cubic RuSi (Pm-3m), He bound to the Ru vacancy, He coordinated by 8 Si and 6 Ru; r²SCAN+rVV10 on rescaled r²SCAN geometries (remark: not checked against measurements); binding energy of interstitial He to the vacancy (positive if they attract, without zero-point energy) 4.40 eV; binding energy of interstitial He to the vacancy (positive if they attract, with zero-point energy from r2SCAN) 4.41 eV